{"compound": "a single Rh adatom at an A step (with a square microfacet), with Co in every second site of its edge, of Rh(111)", "method": "transition-state theory on r2SCAN+rVV10 with PBEsol's prefactor", "remark": "this method missed its lab check on barriers; the added element's arrangement is assumed", "rate per path of hopping on the terrace (25 °C) [s⁻¹]": 2e+10, "rate per path of hopping on the terrace (100 °C) [s⁻¹]": 5.1e+10}
{"compound": "a single Cu adatom at an A step (with a square microfacet), with Si in every second site of its edge, of Cu(111)", "method": "transition-state theory on RPBE with r2SCAN+rVV10's prefactor", "remark": "the same calculation in r2SCAN+rVV10 missed its lab check on barriers; the added element's arrangement is assumed", "rate per path of hopping on the terrace (25 °C) [s⁻¹]": 8.1e+10}
{"compound": "single adsorbed Ru atom at a B step on Ru(0001) with a triangular microfacet and an ordered In in every third edge site", "method": "transition-state theory on PBEsol", "remark": "the same calculation in r2SCAN+rVV10 missed its lab check on barriers; the adatom is metastable, as it's lower once it enters or rearranges the surface; functionals disagree on its spin; the added element's arrangement is assumed", "rate per path of hopping on the terrace (25 °C) [s⁻¹]": 0.0049, "rate per path of hopping on the terrace (100 °C) [s⁻¹]": 4.7, "rate per path of hopping on the terrace (250 °C) [s⁻¹]": 12000, "rate per path of hopping on the terrace (400 °C) [s⁻¹]": 910000}
{"compound": "single Mo adatom at a close-packed step on Mo(110) with Si in every other edge site", "method": "transition-state theory on PBEsol with r2SCAN+rVV10's prefactor", "remark": "the same calculation in r2SCAN+rVV10 missed its lab check on barriers; the adatom is metastable, as it's lower once it enters or rearranges the surface; the added element's arrangement is assumed", "rate per path of hopping on the terrace (25 °C) [s⁻¹]": 68, "rate per path of hopping on the terrace (100 °C) [s⁻¹]": 8600, "rate per path of hopping on the terrace (250 °C) [s⁻¹]": 2.1e+06, "rate per path of hopping on the terrace (400 °C) [s⁻¹]": 4.6e+07}
{"compound": "single Ir adatom at an A-type step on Ir(111) with Co in every other edge site", "method": "transition-state theory on RPBE with PBEsol's prefactor", "remark": "the same calculation in r2SCAN+rVV10 missed its lab check on barriers; the adatom is metastable, as it's lower once it enters or rearranges the surface; the added element's arrangement is assumed", "rate per path of hopping on the terrace (25 °C) [s⁻¹]": 420000, "rate per path of hopping on the terrace (100 °C) [s⁻¹]": 9.8e+06, "rate per path of hopping on the terrace (250 °C) [s⁻¹]": 3.6e+08, "rate per path of hopping on the terrace (400 °C) [s⁻¹]": 2.6e+09}